Computed values

Mo2O3 (R-3c) by r2SCAN+U, quasi-harmonic to first order -> mean linear thermal expansion at 300 K by r2SCAN+U 3.4 10⁻⁶/K, mean linear thermal expansion from 300 to 1000 K by r2SCAN+U 4.6 10⁻⁶/K, mean Grüneisen parameter at 300 K by r2SCAN+U 0.74, thermal pressure coefficient at 300 K by r2SCAN+U 1.95 MPa/K
A-site-ordered perovskite LaCu<sub>3</sub>Cr<sub>4</sub>O<sub>12</sub> by r2SCAN+U, quasi-harmonic to first order -> mean linear thermal expansion at 300 K by r2SCAN+U 6.0 10⁻⁶/K, mean linear thermal expansion from 300 to 1000 K by r2SCAN+U 7.6 10⁻⁶/K, mean Grüneisen parameter at 300 K by r2SCAN+U 1.24, thermal pressure coefficient at 300 K by r2SCAN+U 3.88 MPa/K